Simulation summary

1. Sb2S2Se (#166), P(Se) defect, site fraction 1/7: r2SCAN+D3(BJ) lattice constant a 3.917 Å, lattice constant c 28.06 Å, mean distance from the doped site to its 6 nearest neighbours 2.817 Å, change in volume per atom -1.186 %
2. Ge2As2Te5 (#164), W(As) defect, site fraction 1/8: r2SCAN+rVV10 lattice constant a 4.111 Å, lattice constant c 16.85 Å, mean distance from the doped site to its 6 nearest neighbours 2.796 Å, change in volume per atom -0.259 %
3. LiTl2TiCl6 (#148), In(Tl) defect, site fraction 1/8: DFT-r2SCAN lattice constant a 7.039 Å, lattice constant c 17.07 Å, mean distance from the doped site to its 12 nearest neighbours 3.503 Å, change in volume per atom 0.209 %
4. Co3Cu2Al8 (#65), Fe(Co) defect (8-fold site), site fraction 1/6: DFT-r2SCAN lattice constant a 8.029 Å, lattice constant b 11.36 Å, lattice constant c 4.034 Å, mean distance from the doped site to its 8 nearest neighbours 2.426 Å, change in volume per atom 0.307 %
5. SrInAlTe4 (#125): DFT-HSE06 lattice constant a 8.405 Å, lattice constant c 7.036 Å, density 4.943 g/cm³, mean distance to the nearest neighbour 2.786 Å, shortest distance between two atoms 2.638 Å
6. Ga3Al2N3As2 (#8): DFT-r2SCAN lattice constant a 18.05 Å, lattice constant b 3.482 Å, lattice constant c 4.906 Å, density 5.079 g/cm³, mean distance to the nearest neighbour 2.042 Å, β of the conventional cell 105.1 °
7. ZrNbO4F (P2221), S substituting for O (next to 1 Nb), 1 in 16: DFT-r2SCAN lattice constant a 4.270 Å, lattice constant b 6.204 Å, lattice constant c 7.258 Å, mean distance from the doped site to its nearest neighbour 2.179 Å, change in volume per atom 3.015 %
8. Sn5SSe4 (#12): DFT-r2SCAN lattice constant a 14.01 Å, lattice constant b 4.229 Å, lattice constant c 10.36 Å, density 5.852 g/cm³, mean distance to the nearest neighbour 2.962 Å, β of the conventional cell 119.5 °
9. Sr12Y6CdAg11 (#38): DFT-r2SCAN lattice constant a 14.28 Å, lattice constant b 11.57 Å, lattice constant c 11.53 Å
10. monoclinic Y2O3, As(O) defect (site 5 of 5), site fraction 1/18: DFT-HSE06 lattice constant a 14.06 Å, lattice constant b 3.613 Å, lattice constant c 8.911 Å, mean distance from the doped site to its 5 nearest neighbours 2.752 Å, change in volume per atom 6.158 %
11. SnTe (#69): r2SCAN+rVV10 lattice constant a 6.328 Å, lattice constant b 6.324 Å, lattice constant c 13.03 Å, density 6.278 g/cm³, mean distance to the nearest neighbour 2.945 Å, mean distance from Sn to its 6 nearest neighbours 3.172 Å; vs experimental value: SnTe (Fm-3m): density = 6.44 g/cm³
12. SrCa2Au (#123), Li(Au) defect, site fraction 1/8: DFT-r2SCAN lattice constant a 3.762 Å, lattice constant c 9.991 Å, mean distance from the doped site to its 8 nearest neighbours 3.299 Å, change in volume per atom 1.412 %